Crystal; Symmetry; System; Theory; Remark; Photon energy at which the absorption coefficient reaches 1 μm⁻¹ [eV]
CaHg(O2)2; P2_1/c; -; r²SCAN with independent particles and G0W0's gap, where absorption reaches 1 per μm; by direct transitions alone, 0.15 eV above the indirect gap; 2.69
Ba2ZrTeO6; Fm-3m; -; r²SCAN with independent particles and HSE06's gap, where absorption reaches 1 per μm; -; 3.17
sillenite Bi12TiO20; -; -; r²SCAN with independent particles and HSE06's gap, where absorption reaches 1 per μm; by direct transitions alone, 0.40 eV above the indirect gap; 4.04
AlTa2O6; P4_2/mnm; -; an independent-particle absorption spectrum (r²SCAN, shifted to HSE06's gap); by direct transitions alone, 0.07 eV above the indirect gap; 1.54
SnWO4; Pnna; -; r²SCAN+U with independent particles and r²SCAN+U's gap, where absorption reaches 1 per μm; by direct transitions alone, 0.59 eV above the indirect gap; 2.19
Ca2Al3O6; I-43m; gap: HSE06, wavelength: 589, thickness: 500; r²SCAN with independent particles and HSE06's gap, where absorption reaches 1 per μm; by direct transitions alone, 0.21 eV above the indirect gap; 2.00
Rb2TiAs2; Ibam; gap: own, wavelength: 589, thickness: 500; r²SCAN with independent particles and r²SCAN+rVV10's gap, where absorption reaches 1 per μm; -; 0.63
Na2Cu2SeS; P-6m2; -; r²SCAN+rVV10 with independent particles and HSE06's gap, where absorption reaches 1 per μm; -; 1.23
ordered Mg0.4Cd0.6Se; I-4m2; -; r²SCAN with independent particles and G0W0's gap, where absorption reaches 1 per μm; -; 2.71
MnFe2TiO6; R-3; -; r²SCAN+U with independent particles and r²SCAN+U's gap, where absorption reaches 1 per μm; by direct transitions alone, 0.07 eV above the indirect gap; 1.40
Cd17Ge2Te17; Pmm2; gap: HSE06, wavelength: 589, thickness: 500; r²SCAN+rVV10 with independent particles and HSE06's gap, where absorption reaches 1 per μm; -; 1.13
Ba7SrCaSi12O15(CN2)6N8; P1; gap: own, wavelength: 546, thickness: 500; r²SCAN with independent particles and PBE0's gap, where absorption reaches 1 per μm; by direct transitions alone, 0.14 eV above the indirect gap; 5.87
MgP4Te; P2_1; -; r²SCAN+rVV10 with independent particles and HSE06's gap, where absorption reaches 1 per μm; -; 0.68
Lu2ZrO5; Cmc2_1; gap: HSE06, wavelength: 589, thickness: 500; r²SCAN with independent particles and HSE06's gap, where absorption reaches 1 per μm; -; 6.33
TiO2; Pbcn; -; r²SCAN with independent particles and HSE06's gap, where absorption reaches 1 per μm; -; 3.99